[Boltzmann equation in r2SCAN+rVV10] MnPt2Se6 (C2/m): fractional contribution of intermode tunnelling to κph at room temperature from the phonon Boltzmann equation in r2SCAN = 0.24 %, mean relative phonon linewidth at room temperature (BTE, r2SCAN) = 0.36 %
[Boltzmann equation in r2SCAN] Ga8O5(BO4)(BO3)3 (Cm): fractional contribution of intermode tunnelling to κph at room temperature from the phonon Boltzmann equation in r2SCAN = 8.00 %, κL,max/κL,min at room temperature (r2SCAN, BTE) = 1.84, minimum over directions of the lattice thermal conductivity κl at room temperature from r2SCAN Boltzmann transport = 4.00 W m⁻¹ K⁻¹, mean relative phonon linewidth at room temperature (BTE, r2SCAN) = 1.60 %, BTE-calculated mean phonon thermal conductivity κph at room temperature using the r²SCAN functional = 5.37 W m⁻¹ K⁻¹, r2SCAN orientationally averaged lattice thermal conductivity κ_lat for 20 nm grains at room temperature = 2.09 W m⁻¹ K⁻¹
[Boltzmann equation in r2SCAN+rVV10] chalcopyrite LiInTe2: fractional contribution of intermode tunnelling to κph at room temperature from the phonon Boltzmann equation in r2SCAN = 1.54 %, κL,max/κL,min at room temperature (r2SCAN, BTE) = 1.33, minimum over directions of the lattice thermal conductivity κl at room temperature from r2SCAN Boltzmann transport = 3.99 W m⁻¹ K⁻¹, mean relative phonon linewidth at room temperature (BTE, r2SCAN) = 1.32 %, BTE-calculated mean phonon thermal conductivity κph at room temperature using the r²SCAN functional = 4.43 W m⁻¹ K⁻¹
[Boltzmann equation in r2SCAN] ScAl3N4 (Amm2): fractional contribution of intermode tunnelling to κph at room temperature from the phonon Boltzmann equation in r2SCAN = 0.00 %, κL,max/κL,min at room temperature (r2SCAN, BTE) = 1.67, minimum over directions of the r2SCAN lattice thermal conductivity (LTC) at room temperature = 70.0 W m⁻¹ K⁻¹, mean relative phonon linewidth at room temperature (BTE, r2SCAN) = 0.30 %, BTE-calculated mean phonon thermal conductivity κph at room temperature using the r²SCAN functional = 86.57 W m⁻¹ K⁻¹